free-standing (011) slab of polar orthorhombic (Pca21) HfO$_{2}$ with 8 cation layers, polar c direction, ε$_{∥}$ = +1.5% (biaxial), both faces bare by r2SCAN+rVV10 (remark: not checked against measurements) -> energy of the equally strained parent crystal relative to the unstrained bulk monoclinic (P21/c) phase 63.0 meV per cation
a free-standing (001) film of 6 cation layers cut from polar orthorhombic (Pca21) Hf0.5Zr0.5O2, polar axis c, Hf and Zr in alternate planes, at -1.5% biaxial strain, bare, faces named by its polarization as cut by LDA on r2SCAN+rVV10 geometries (remark: not checked against measurements) -> energy of the equally strained parent crystal relative to the unstrained bulk monoclinic (P21/c) phase 41.4 meV per cation
a free-standing (011) film of 8 cation layers cut from polar orthorhombic (Pca21) ZrO2, polar axis c, at -3% biaxial strain, bare, faces named by its polarization as cut by LDA on r2SCAN+rVV10 geometries (remark: not checked against measurements) -> energy of the equally strained parent crystal relative to the unstrained bulk monoclinic (P21/c) phase 64.5 meV per cation